Simulation summary

Within optB88-vdW//rev-vdW-DF2, RuP3 (No. 2) (remark: not checked against measurements) is found to have an enthalpy of formation at 298 K from solid Ru and black phosphorus (harmonic approximation) of -0.512 eV per atom.